Simulation summary

α-aluminium oxide, aluminum-site niobium (NbAl), charge +1, spin 1/2, about C1 symmetry, nucleus: Al with 6 O at 1.82 to 2.01 Å, 2.87 Å from the atom with the most spin by PBEsol on HSE06 geometries => ²⁷Al nuclear quadrupole coupling constant (NQCC) -2.49 MHz, local spin population from Voronoi analysis 0.006 electrons
wurtzite aluminum nitride in P6₃mc, hydrogen-magnesium pair (Hᵢ–Mg_Al), charge +1, spin 1/2, about Cs symmetry, nucleus: Al with 4 N at 1.87 to 1.91 Å, 1.91 Å from the atom with the most spin, mean of 2 alike by HSE => ²⁷Al nuclear quadrupole coupling constant (NQCC) 5.54 MHz, EFG asymmetry parameter η 0.50, local spin population from Voronoi analysis -0.005 electrons, site-projected net spin of s character (PAW sphere) -0.003 electrons, p-orbital spin population in the atom's PAW sphere -0.005 electrons, d-orbital spin population in the atom's PAW sphere 0.003 electrons